Calculations on Ge-III with r²SCAN yield a total energy per atom referenced to the hexagonal diamond (lonsdaleite) phase of 151.1 meV per atom.
Calculations on ordered HgS0.5Se0.5 [P-4m2] with Stillinger-Weber (force field) yield a K_0 of 59 GPa.
With r²SCAN, we obtain for Pt6PbSb [P4/mmm] (+1.5% strain applied along the [110] axis) a calculated bandgap of 0.0 eV.
Calculations on wurtzite AlSb with BLYP yield an elastic-constant Debye temperature T_D of 282.5 K. Experimentally, AlSb (F-43m) has a Debye temperature of 292 K.